Formula, Space group, Functional, Result
Rb3AgNp2S6, C2/m, r2SCAN+rVV10, VB1–VB2 splitting in the spin channel of the VBM 0.00 eV
Gd2(CN2)NI, Cmmm, DFT (r2SCAN), VB1–VB2 splitting in the spin channel of the VBM 0.43 eV
trigonal Ac3Al2MoO9, "P-3m1, no. 164", r2SCAN+U, VB1–VB2 splitting in the spin channel of the VBM 0.14 eV
triclinic Br8CsHg2Pu, "P-1, no. 2", r2SCAN+rVV10, VB1–VB2 splitting in the spin channel of the VBM 0.12 eV; absolute energy difference between the majority- and minority-spin VBMs 1.19 eV
tetragonal BiGdI2O2, "P4mm, no. 99", r2SCAN+rVV10, VB1–VB2 splitting in the spin channel of the VBM 0.00 eV
monoclinic P2PuRbS7, "P2_1/c, no. 14", DFT (r2SCAN), VB1–VB2 splitting in the spin channel of the VBM 0.00 eV; absolute energy difference between the majority- and minority-spin VBMs 1.04 eV
triclinic C10H13CuN3O7, "P-1, no. 2", r2SCAN+rVV10, VB1–VB2 splitting in the spin channel of the VBM 0.00 eV; absolute energy difference between the majority- and minority-spin VBMs 0.12 eV
CuVS2, P63/mmc, DFT (r2SCAN), VB1–VB2 splitting in the spin channel of the VBM 0.00 eV